{"compound": "O vacancy with 2 N in place of 2 O beside it near the interface of amorphous HfO2 on amorphous In2O3", "system": "0.0 Å into the a-HfO2 from interface 1", "method": "HSE06", "remark": "one site in one model; a metastable level; involves a charge at which two N have bonded as N2 or its anion; the defect moves or rebonds away from this site; includes a wider rearrangement of the stack; an unsure charge correction; this method missed its lab check", "trap energy E_T − E_V for the +4/+3 transition, with respect to the a-In2O3 valence band [eV]": 1.79}